interstitial oxygen near the Si(001)/SiO$_2$ interface (model 2), depth 5.7 Å in amorphous SiO$_2$ measured from interface 2, bonds to 1 O and 1 Si in the 0 charge state and to 2 Si in the -2 state / HSE06 (remark: one site in one model; this method missed its lab check) / (0/-2) charge transition level above the Si VBM 0.69 eV / energy from the 0/-2 defect level up to the conduction band minimum of silicon 0.44 eV / (0/-2) charge transition level above the a-SiO$_2$ VBM 4.42 eV / (0/-2) charge transition level below the CBM of amorphous SiO$_2$ 3.06 eV